Simulation summary

When aluminum orthotantalate (C2/m) (-3.6% biaxial strain in the (001) plane, other dimensions held) is calculated with DFT-PBE, the hole conductivity effective mass (directional harmonic mean) is 2.473 m0, the energy relative to the unstrained structure is 46.91 meV atom⁻¹ and the average in-plane stress (tensile positive) is -18.95 GPa.